Calculated properties

- Al2Cu3Ir2Nb (P3m1): LDA (remark: doubtful: it includes the strain energy of another functional's geometry) E_form -0.25 eV atom⁻¹
- Al3As4B5N4 (R3m): r2SCAN E_form -0.23 eV atom⁻¹
- Au3CoNi4 (Cmmm): LDA E_form 0.13 eV atom⁻¹
- Bi4Se7Si (P-3m1): optB88-vdW E_form -0.28 eV atom⁻¹
- Co2PtCu8 (C2/m): PBEsol E_form 0.05 eV atom⁻¹
- Ge4Hf3Pt4 (Immm): PBEsol E_form -0.76 eV atom⁻¹
- sodium fluorotitanate (P-31m): PET-MAD-S 1.6 (machine-learned potential) E_form -3.48 eV atom⁻¹
- Co2O3Sr (Cmmm): LAK (remark: doubtful: it includes the strain energy of another functional's geometry) E_form -1.76 eV atom⁻¹